Calculated properties

[ωB97M-V/SMD//B3LYP-D4 with no outer waters] aqueous [Cu(C2H4N4)(H2O)5]²⁺, octahedral, doublet, ligand bound by 1 ring N, protonated at ring N; ligand, in any protonation state: 3-amino-1,2,4-triazole: Wiberg bond index between Cu and the ring N of the ligand = 0.28, smallest Cu–O(water) Wiberg bond index (WBI) = 0.06, Cu–H₂O Wiberg bond order (highest value) = 0.17
[ωB97M-V/SMD//B3LYP-D4 with no outer waters] [Cu(C3H4N2)2(H2O)4]²⁺(aq), octahedral, doublet, ligand bound by 2 ring N, protonated at ring N ×2; ligand, in any protonation state: imidazole: Wiberg bond index between Cu and the ring N of the ligand = 0.26, smallest Cu–O(water) Wiberg bond index (WBI) = 0.05, Cu–H₂O Wiberg bond order (highest value) = 0.15